Simulation summary

According to RPBE//r²SCAN+rVV10, initially bare AlN(10-10), after replacing 3.2 N per nm² by 3 Cl each (0.93 nm² surface cell) has a vacuum level offset between the modified and unmodified surfaces (modified minus unmodified), referenced to the bulk-like region of the slab of 1.79 eV. At the HSE06//r²SCAN+rVV10 level, the fluorinated (0001) surface of wurtzite ZnO (initial bridging F coverage 5.6 nm⁻²) at an adsorbed HF coverage of 5.5 nm⁻² (1.08 nm² surface cell) (remark: a rebuilt layer, which a real surface needn't reach; the polar slab has an unscreened field) shows a vacuum level offset between the modified and unmodified surfaces (modified minus unmodified), referenced to the bulk-like region of the slab of -0.88 eV. According to HSE06//r²SCAN+rVV10, initially bare rutile TiO2(110), after replacing 5.2 O per nm² by 2 Cl each (1.15 nm² cell) (remark: a rebuilt layer, which a real surface needn't reach; sensitive to the slab's thickness) has a vacuum level offset between the modified and unmodified surfaces (modified minus unmodified), referenced to the bulk-like region of the slab of 1.11 eV. At the HSE06//r²SCAN+rVV10 level, bare m-HfO2(001) + 8.5 HCl(ads)/nm² in a rearranged geometry (1.05 nm² surface cell) (remark: a rebuilt layer, which a real surface needn't reach) shows a vacuum level offset between the modified and unmodified surfaces (modified minus unmodified), referenced to the bulk-like region of the slab of 1.09 eV. At the rev-vdW-DF2//r²SCAN+rVV10 level, α-cristobalite SiO2(101) with 4.9 Q3 silanols per nm² before adsorption, after taking up 1.2 HCl per nm² (1.63 nm² surface cell) shows a vacuum level offset between the modified and unmodified surfaces (modified minus unmodified), referenced to the bulk-like region of the slab of 0.26 eV. According to HSE06//r²SCAN+rVV10, Si(111), each top Si atom capped by one H, after adsorption of 5.2 HF nm⁻² (1.15 nm² surface cell) (remark: a rebuilt layer, which a real surface needn't reach; r2SCAN+rVV10 missed its lab check on level shifts) has a vacuum level offset between the modified and unmodified surfaces (modified minus unmodified), referenced to the bulk-like region of the slab of 0.87 eV. At the HSE06//r²SCAN+rVV10 level, Cl-covered Ge(100) at 6.3 Cl atoms/nm², starting from the clean p(2×2) buckled-dimer surface (1.28 nm² surface cell) (remark: r2SCAN+rVV10 missed its lab check on level shifts) shows a vacuum level offset between the modified and unmodified surfaces (modified minus unmodified), referenced to the bulk-like region of the slab of 1.52 eV. At the RPBE//r²SCAN+rVV10 level, InGaZnO4 (amorphous, OH-terminated, rearranged) with Cl substituted for OH at an areal density of 3.4 nm⁻² (1.16 nm² surface cell) (remark: a rebuilt layer, which a real surface needn't reach; one patch of a glass that a learned potential made) shows a vacuum level offset between the modified and unmodified surfaces (modified minus unmodified), referenced to the bulk-like region of the slab of 0.77 eV.